Computed values

bare Cu(111), surface Cu atom (bonded to 9 Cu, and to O of the adsorbate; 0.1 Å above the adsorbate-free surface's top heavy atom) beside intact adsorbed acetone, coverage 1.14 per nm²; RPBE ΔSCF on r²SCAN+rVV10 geometries; BE(Cu 2p3/2) relative to the Fermi edge with single-line experimental calibration 932.47 eV; copper 2p3/2 core-electron binding energy shift (ΔCEBE) from the same level in the substrate -0.34 eV